* CoPt7Si2 [I4/mmm]: r2SCAN cell parameter a 3.932 Å, cell length c 19.56 Å, mass density 16.25 g/cc, avg. NN distance r_NN 2.507 Å
* Pd7Au [Fm-3m]: PET-MAD-S 1.6 (machine-learned potential) compression modulus 161 GPa
* Hg6S5Se [P31m]: Stillinger-Weber (force field) polycrystalline shear modulus in the Voigt-Reuss-Hill approximation 23.23 GPa, Young's modulus E in the Hill approximation 62.29 GPa, c11 98.05 GPa, c12 51.36 GPa, c13 46.53 GPa, c33 102.8 GPa
* SbGa3P2As2 [Cm]: PBEsol density of states N(E) averaged over approximately E_F ± 0.2 eV 0.076 states/eV per atom